First-principles data

tetragonal NiAuIn4 in P4/mmm / r²SCAN / lattice constant a: 4.430 Å / lattice constant c: 6.568 Å / density: 9.209 g/cm³ / mean distance to the nearest neighbour: 2.706 Å
tetragonal NiPtCu8 in P4/m, under biaxial strain of -0.8% in the (001) plane / r²SCAN / lattice constant a: 5.644 Å / lattice constant c: 3.677 Å / density: 10.80 g/cm³ / mean distance to the nearest neighbour: 2.483 Å / shortest distance from Pt to its first shell of neighbours: 2.577 Å / longest distance from Pt to its first shell of neighbours: 2.596 Å